BiSbP2S2 (P1, #1) by N12-SX (remark: doubtful: it includes the strain energy of another functional's geometry) -> energy of mixing from SbPS and BiPS in the P1 structure -14.74 meV/atom